rigid-ion Morse (force field) run on Ca₃MnO₄ (C2/m, No. 12), -0.5% biaxial strain in the (010) plane finished: V/N = 13 A^3/atom
r²SCAN run on tetragonal potassium niobate, -2.25% uniaxial strain along [110], other dimensions held (remark: doubtful) finished: electron effective mass = 0.43 m0
PET-MAD-S 1.6 (machine-learned potential) run on Sn₂CGe (Pmn2₁, No. 31) finished: V/N = 22 A^3/atom
SevenNet-0 (machine-learned potential) run on Sc₂AlN₃ (C2/m, No. 12) finished: bulk modulus K = 239 GPa
PBE run on CuCo2AlO4 (C2/m), at 3 GPa finished: V/N = 10 A^3/atom
r²SCAN run on TaVCN (P31m) finished: V/N = 10 A^3/atom
r²SCAN run on LiCoNbO₄ (P4₃22, No. 95) finished: net magnetization = 0.0 Bohr magnetons per atom
SevenNet-l3i5 (machine-learned potential) run on In₄Al₂N₃As₃ (P3m1, No. 156) finished: V/N = 20 A^3/atom
LDA run on In₂Al₂N₃As (Cm, No. 8), +1.2% uniaxial strain along [010] finished: elastic strain energy = 1.111 meV atom⁻¹, applied uniaxial stress (σ > 0 for tension) = 1.907 GPa
PBEsol run on CoCu₃Al₃ (R3m, No. 160), +2.4% biaxial strain in the (0001) plane finished: calculated energy gap = 0.0 eV
LAK run on HfTi₅N₆ (C2/m, No. 12) finished: average DOS within approximately ±0.4 eV of the Fermi level = 0.426 states/eV per atom
HSEsol run on Ag2ZnSnTe4 (I-42m) finished: calculated smallest direct gap = 0.272 eV
r²SCAN run on FeCoB (Ima2, No. 46) finished: net magnetization = 1.2 Bohr magnetons per atom
rev-vdW-DF2 run on GaAsP₂Te₆ (P2₁, No. 4) finished: V/N = 29 A^3/atom
PBEsol run on GaSb (Fm-3m) finished: V/N = 23 A^3/atom
PBE run on CoNi2TeO6 (R3), -1.5% biaxial strain in the (0001) plane finished: max. atomic spin moment m_s = 2.469 μB, elastic strain energy = 4.386 meV atom⁻¹, average in-plane stress (σ_xx + σ_yy)/2 (tensile > 0) = -4.159 GPa